When the P(Ge)-Al(Ge) complex in Ge (minimum-energy configuration at every charge state) is calculated with DD-r2SCAN, the minimum principal component of the elastic dipole tensor for q = 0 (positive = expansive) is -1.4 eV, the intermediate eigenvalue of the elastic dipole tensor in charge state 0 (positive for lattice expansion) is -1.1 eV and the elastic dipole tensor, max. principal value (q = 0, > 0 for expansion) is -1.1 eV.
When the conversion of aqueous [Ru(H2PO4)2(H2O)4]⁺ and H2PO4⁻ into dissolved [Ru(H2PO4)3(H2O)3] plus H2O (ligand, in any protonation state: phosphate) is calculated with r2SCAN-D4/SMD//B3LYP-D4 with 12 explicit outer waters (remark: the same calculation in ωB97M-V/SMD missed its lab check; the method's mean absolute error on like measurements is 2.9 log units), the log10 of the complex formation constant at 25 °C is -2.4.
We ran DFT-r2SCAN on molybdenum on the silicon sublattice at the Si-core 90° Shockley partial dislocation in SiC (F-43m) (Burgers vector 1/6⟨112⟩, line along ⟨110⟩, glide plane (111), core structure: glide set, with the double-period reconstruction, one defect per 12.3 Å of line) (remark: this method missed its lab check in Si) and found that its segregation energy to the dislocation for charge state +1, sign chosen so that positive means attraction is 1.04 eV and its segregation energy to the dislocation for charge state 0, sign chosen so that positive means attraction is 1.08 eV.
We ran HSE06 on r2SCAN geometries on an In atom (bonded to 5 O; to 6 O without the defect; 2.24 Å from the defect) at an O vacancy with one H 2.9 Å away (charge -1; as H on metal; the missing O was bonded to 2 In, 1 Ga and 1 Zn; the metals nearest to the vacant site are Ga at 1.4 Å, In at 2.0 Å, In at 2.2 Å, Zn at 2.4 Å and Ga at 3.2 Å) in a-InGaZnO (In:Ga:Zn = 3:1:1) (remark: such values missed their lab check, which had only other elements; a learned potential made the glass; the structure isn't a minimum in HSE06; it may ionize in a larger cell; metals trap two of the electrons, and in HSE06 such forms are almost never as stable as charge +1) and found that its ¹¹⁵In nuclear quadrupole coupling constant (C_Q) is -241 MHz.
We ran DFT-PBEsol on polar orthorhombic (Pca21) HfO2 with Sr on 6.25% of the cation sites and W on 6.25% of the cation sites (stress-free, one quasi-random Hf28Sr2W2O64 cell) (remark: not checked against measurements) and found that its ε∞ (mean) is 5.25.
When a surface Zr atom (bonded to 6 O, and to N of the adsorbate; 1.3 Å below the adsorbate-free surface's top heavy atom) beside the adsorbed product of the step O-H* + O-Hf(NEtMe)3* → (O)2Hf(NEtMe)2* + HNEtMe (earlier: Hf(NEtMe)4 binds at O-H and loses NEtMe as HNEtMe) on hydroxylated monoclinic ZrO2(-111) surface (4.5 bridging OH/nm²) (adsorption density 0.75 nm⁻²) is calculated with r2SCAN ΔSCF on r2SCAN+rVV10 geometries (remark: its lab check passed, but had no case like this; its calibration, in a metal, may not carry over; the product may have lower forms; less sure for a transition metal in a compound), the Zr 3d5/2 binding energy (referenced to the vacuum level of the adsorbate-free surface, calibrated to one measured line) is 185.99 eV.
When the B-O bond-breaking reaction in wet etching of borosilicate glass (modeled as a B(OH)2-OSi(OH)3 cluster) by aqueous HF2⁻ (microsolvated by 2 extra waters, 1 mol/L etchant, associative route) is calculated with DLPNO-CCSD(T)/CBS//B3LYP-D4 plus ωB97M-V/SMD solvation (remark: this method missed its lab check; the change with temperature is unreliable), the log10 of the reaction rate per bond in 1/s from the Eyring equation at 80 °C with 1 M etchant is 3.0.
When La on Hf's site in HfSiO4 (I41/amd) (charge +1, spin 1, about C1 symmetry, nucleus: O with 1 Si at 1.65 Å and 2 Hf at 2.16 to 2.29 Å, 2.26 Å from the atom with the most spin) is calculated with DFT-HSE06 (remark: the defect's images may have set the spin's place), the spin-up minus spin-down p occupation in the atom's PAW sphere is 0.270 electrons.
When a Si vacancy (charge -2; 2.9 Å into the Si from the interface; nearest its centre are Si at 1.3 Å, Si at 2.1 Å and Si at 2.1 Å) in a stack of SiO2 on Si(110) is calculated with PBEsol on HSE06 geometries (remark: atoms' shifts narrowly missed their lab check; one small model of the interface), the defect-induced initial-state ΔEB(Si 2p) for one atom at a distance of 1.3 Å from the defect center is 0.27 eV, the defect-induced initial-state Si 2p binding-energy shift for one atom 2.1 Å from the defect center (lower-valued of 2 site types at that distance) is -0.92 eV, the defect-induced Si 2p XPS binding energy shift in the initial-state approximation for the one atom of the higher-valued of 2 types located 2.1 Å from the center of the defect is -0.64 eV, the defect-induced initial-state ΔEB(Si 2p) for one atom at a distance of 2.2 Å from the defect center is -0.64 eV, the defect-induced initial-state ΔEB(O 1s) for one atom at a distance of 2.7 Å from the defect center is -0.41 eV and the defect-induced initial-state ΔEB(Si 2p) for one atom at a distance of 3.4 Å from the defect center is -0.57 eV.
When the Al(CH3)2 + GeH3Cl abstraction channel of the gas-phase Al(CH3)2Cl + GeH3 reaction is calculated with collision-limit rate theory on r2SCAN-D4//ωB97X-D3(BJ) (remark: no saddle was found, and the real rate may be far lower), the decadic logarithm of an upper limit on the reaction rate constant in cm³ per molecule per second at 100 °C in the high-pressure limit is -24.4, the decadic logarithm of an upper limit on the reaction rate constant in cm³ per molecule per second at 200 °C in the high-pressure limit is -21.2, the decadic logarithm of an upper limit on the reaction rate constant in cm³ per molecule per second at 300 °C in the high-pressure limit is -19.1 and the decadic logarithm of an upper limit on the reaction rate constant in cm³ per molecule per second at 400 °C in the high-pressure limit is -17.7.
When interstitially incorporated O close to where an amorphous Al2O3 film meets bixbyite-phase In2O3(001) (2.7 Å into amorphous Al2O3 from interface 2, bonded to 1 Al + 1 In + 1 O at charge +2 and to 2 Al + 2 In at charge -2) is calculated with DFT-HSE06 (remark: one site in one model; one charge is only metastable; the defect moves or rebonds away from this site; not converged with the cell's size; its depth differs with its charge; this method missed its lab check; includes rebonding), the mass-weighted structural difference between the equilibrium geometries in charge states 0 and -1 is 9.8 amu^½ Å.
When the dissociation of adsorbed AlI3 into adsorbed AlI2 and I on CH2CHCH2-precovered Al/Ir-terminated IrAl(110) (2.9 CH2CHCH2/nm²) (supercell area of 1.02 nm²) is calculated with harmonic transition-state theory on RPBE//rev-vdW-DF2 (remark: the saddle has no imaginary mode on a rigid slab; may be too fast, as any rise to the separated fragments isn't counted), the decadic logarithm of the forward rate coefficient in s⁻¹ at 200 °C is 8.4, the decadic logarithm of the forward rate coefficient in s⁻¹ at 300 °C is 9.2, the decadic logarithm of the forward rate coefficient in s⁻¹ at 400 °C is 9.7 and the log10 of the reactive uptake coefficient at 300 °C, excluding site blocking by the layer is -3.7.
When H-decorated O vacancy near the interface of amorphous Al2O3 on amorphous SiO2 (depth in a-SiO2 = 1.7 Å, relative to interface 1) is calculated with DFT-HSE06 (remark: one site in one model), the integrated spin density in charge state -1 is 0.00 μ_B, the shortest bond length of the H atom, to Si, charge state -1 is 1.493 angstrom and the net atomic charge on the H atom from IAO population analysis, charge state -1 is -0.23 e.
We ran RPBE on rescaled PBEsol geometries on a free-standing 0.68 nm thick (111) film of Pt (Fm-3m) (3 atomic layers, with 7.5 N atoms/nm² adsorbed in an ordered layer on the top face, 300 K, current along [1-21]) (remark: not checked against measurements) and found that its conductance per unit width in the ballistic limit (Fermi energy shifted by -0.2 eV) is 10.4 G₀/nm, its conductance per unit width in the ballistic limit (Fermi energy shifted by -0.1 eV) is 10.4 G₀/nm, its conductance per unit width in the ballistic limit (Fermi energy shifted by +0.1 eV) is 8.15 G₀/nm and its conductance per unit width in the ballistic limit (Fermi energy shifted by +0.2 eV) is 7.65 G₀/nm.
When Si3H8* on CO-precovered Ni-terminated δ-Ni2Si(100) (cell axes ordered b < a < c, 5.7 CO per nm²) (supercell area of 1.05 nm²) is calculated with RPBE//rev-vdW-DF2 (remark: the same calculation in rev-vdW-DF2 missed its lab check on clean surfaces; the layer rearranges into a higher form than its reference, and a lower one may exist; it may split as it lands; an adsorbate has partly split), the change in E_ads with respect to the pristine surface (positive = less strongly bound) is 2.01 eV.
We ran r2SCAN on HSE06 geometries on the Va(Al)-Zn(Al) complex in sapphire (Al2O3) (charge -2, spin 1, about C1 symmetry, nucleus: O with 3 Al at 1.82 to 2.01 Å and 1 Zn at 2.15 Å, 4.92 Å from the atom with the most spin) and found that its ¹⁷O CQ is 2.34 MHz and its N↑ − N↓ in the atom's Voronoi cell is 0.126 electrons.